DFT results

Formula & Symmetry & Theory & Remark & Result \\
\hline
CeMnCl$_6$ & C2/m & r2SCAN+U+rVV10 & - & m(Ce) 0.12 μ_B; m(Mn) 4.45 μ_B \\
C10H18O5 & C2 & r2SCAN+rVV10 & - & number of electrons in occupied 2p states per C atom 2.7; centre of gravity of the occupied C 2p states with respect to the top of the valence band -4.64 eV; number of electrons in occupied 1s states per H atom 0.7; centre of gravity of the occupied H 1s states with respect to the top of the valence band -4.73 eV; number of electrons in occupied 2p states per O atom 4.6; centre of gravity of the occupied O 2p states with respect to the top of the valence band -3.27 eV \\
PbOs(PO4)2 & C2/m & DFT (r2SCAN) & - & average Bader volume per Pb atom 22.0 Å3; average Bader volume per Os atom 11.7 Å3; average Bader volume per P atom 2.9 Å3; average Bader volume per O atom 14.7 Å3 \\
Y$_3$S$_2$ & R$\bar{3}$m & DFT (r2SCAN) & - & mean atoms-in-molecules (AIM) charge on Y 1.13 e; mean atoms-in-molecules (AIM) charge on S -1.70 e \\
Ac2TeSe2 & P-3m1 & r2SCAN+rVV10 shifted to the HSE06 gap & - & n$_o$(589 nm) 2.71; c-axis refractive index at 589 nm 2.67 \\
ScPtGaSi & C2/m & DFT (r2SCAN) & - & N_3d(E$_F$) of Sc in states/(eV·Sc atom) 0.54; N_5d(E$_F$) of Pt in states/(eV·Pt atom) 0.15; N_4s(E$_F$) of Ga in states/(eV·Ga atom) 0.032; N_4p(E$_F$) of Ga in states/(eV·Ga atom) 0.16; N_3p(E$_F$) of Si in states/(eV·Si atom) 0.13 \\
Pd4Cu3Ga2 & P-3m1 & DFT (r2SCAN) & - & N_4d(E$_F$) of Pd in states/(eV·Pd atom) 0.13; N_3d(E$_F$) of Cu in states/(eV·Cu atom) 0.080; N_4s(E$_F$) of Ga in states/(eV·Ga atom) 0.044; N_4p(E$_F$) of Ga in states/(eV·Ga atom) 0.28 \\
TmCuS$_2$ & Pnma & hybrid DFT (HSE06) & 4f levels left out & computed E$_g$ (direct) 2.76 eV \\
Sr$_4$Te$_3$I$_2$ & C2/m & r2SCAN+rVV10 & - & hull distance 50 meV/atom; energy of cohesion 3.98 eV per atom; density ρ 4.42 g/cc; formation energy E$_f$ calculated with spin–orbit coupling (SOC) -1.946 eV per atom \\
La2CoCu3 & Pmm2 & DFT (r2SCAN) & - & second-order elastic constant C$_{44}$ 2.2 GPa; second-order elastic constant C$_{55}$ 17.5 GPa; second-order elastic constant C$_{66}$ 17.0 GPa \\
C$_{15}$H$_{15}$FN$_2$OS & Cc & r2SCAN+rVV10 shifted to the HSE06 gap & - & RI (long-wavelength limit) 1.84; optical dielectric constant 3.38; 589 nm refractive index 1.91; birefringence in the long-wavelength limit 0.462; birefringence Δn at 589 nm 0.560; Abbe number 14 \\
La$_2$Pt$_3$Ga$_5$ & Ibam & DFT (r2SCAN) & - & average Bader volume per La atom 21.4 Å3; average Bader volume per Pt atom 24.3 Å3; average Bader volume per Ga atom 15.7 Å3 \\